DFT results

GGA-PBEsol gives trigonal Ru<sub>3</sub>Co<sub>6</sub>Cu<sub>5</sub> (P3m1, #156) (remark: doubtful) a N(E) within ~0.4 eV of E<sub>F</sub> of 0.945 states/eV per atom, a spin polarisation near the Fermi level of -25.85 %, a Voigt–Reuss–Hill shear modulus of 91.04 GPa, an E<sub>VRH</sub> of 240.8 GPa, a C<sub>11</sub> of 377.5 GPa and a C<sub>12</sub> of 190.4 GPa. r²SCAN predicts that CrB-type YSi (Cmcm, #63) has a N(E) within ~0.4 eV of E<sub>F</sub> of 0.492 states/eV per atom. GGA-PBEsol gives a C<sub>N</sub> center (site 7 of 8) in tetragonal Ti<sub>5</sub>Cr<sub>3</sub>N<sub>8</sub> (P4mm, #99) (12.5% C) a N(E) within ~0.4 eV of E<sub>F</sub> of 0.526 states/eV per atom, a spin polarisation near the Fermi level of 6.78 %, a total spin magnetic moment of the cell of 4.716 μ_B and a largest atomic spin magnetic moment of 1.962 μ_B. r²SCAN gives a Nb<sub>Co</sub><sup>0</sup> center (next to 6 Co, 2 Nb, 2 Ni and 2 Ta) in tetragonal TaNbCo<sub>5</sub>Ni (P4/mmm, #123) (32-atom cell) (remark: doubtful: the cells may be in different spin or electronic states, so their differences needn't come from the stated change) a N(E) within ~0.4 eV of E<sub>F</sub> of 0.625 states/eV per atom and a total spin magnetic moment of the cell of 9.835 μ_B.